DFT results

| compound | theory | remark | activation barrier from the adsorbed reactant [eV] |
|---|---|---|---|
| CH₂OH* dissociation to CH₂* and OH* on the silicon-terminated (021) surface of C49-phase TiSi₂ (a < c < b setting) | RPBE//rev-vdW-DF2 | the surface itself rearranges | 1.01 |
| elementary step RuO(CH₂CHCHCH₂)* + * → Ru(CH₂CHCHCH₂)* + O* on Ru(101̄5) | optB88-vdW//rev-vdW-DF2 | the same calculation in rev-vdW-DF2 missed its lab check; a bond is so stretched that an adsorbate may be little more than its pieces | 0.26 |
| splitting of CH₂CHC* into CH₂* + CHC* on the mixed cobalt/silicon-terminated CoSi(100) surface | optB88-vdW//rev-vdW-DF2 | the same calculation in rev-vdW-DF2 missed its lab check | 1.53 |
| reaction CHNH2* → CHNH* + H* on Si-terminated ZrSi2(021) (axes c < a < b) | RPBE//rev-vdW-DF2 | - | 0.88 |